{"compound": "an extra Cl atom in amorphous Ta50N32O18", "system": "in one cell, at the most stable site, with nearby atoms Ta 2.47, Ta 2.55, Ta 2.75, Ta 2.77 Å away", "method": "r2SCAN meta-GGA", "remark": "a most stable site has a host atom moved to another place, and a lower one may have been missed; a learned potential made the glass", "vibrational frequency of Cl in the fixed host (lowest of three modes) [cm⁻¹]": 216, "vibrational frequency of Cl in the fixed host (middle of three modes) [cm⁻¹]": 257, "vibrational frequency of Cl in the fixed host (highest of three modes) [cm⁻¹]": 280}
{"compound": "Rh(110) with Cl at the transition state for inward diffusion", "system": "1.6 Cl atoms/nm², between the most stable surface site and the most stable site 2.15–4.3 Å below the surface", "method": "rev-vdW-DF2", "vibrational frequency of Cl in the fixed host (lower of two modes across the path) [cm⁻¹]": 372, "vibrational frequency of Cl in the fixed host (higher of two modes across the path) [cm⁻¹]": 388}